Computed values

We ran ωB97X-D3(BJ) on gaseous YH(OiPr)2⁻ (doublet, anion of: hydridodiisopropoxoyttrium) and found that its Hirshfeld charge on the Y atom is 0.12 e, its Hirshfeld charge on the lone H on the central Y is -0.31 e, its Hirshfeld charge on each isopropoxo ligand is -0.40 e, its Hirshfeld spin population on the Y atom is 0.92, its Hirshfeld spin population on the lone H on the central Y is 0.02 and its Hirshfeld spin population on each isopropoxo ligand is 0.02.